Computed values

Calculations on a sheet of WMoS4 [Pmma] (1 layer) with rVV10 yield an IP of 5.94 eV.

Calculations on sphalerite-type CdSe (110) (8.8 Å slab) with WC yield an IP of 5.78 eV. Measurements on CdSe (wurtzite, P63mc) find an ionisation energy of 6.62 eV ((110) face, photothreshold).